Computed values

LaYNb2O8 (space group C2, No. 5), P replacing O (site 2 of 4), 12.5% P doping; DFT-PBEsol; M_tot per cell 1 μB; largest single-site spin moment (m_max) 0.272 μB
Janus SnSSe (space group P3m1), sheet, 4 layers; MACE-MPA-0+D3(BJ) (machine-learned potential); energy of cleavage 0.39 J/m²
MgCuAs(001) (space group P4/nmm, No. 129), 6.3 Å thick; RPBE (remark: doubtful); vacuum work function 3.30 eV
alpha-SnSe, Al replacing Sn, 12.5% Al doping; HSE06@PBE; M_tot per cell 1 μB; largest single-site spin moment (m_max) 0.142 μB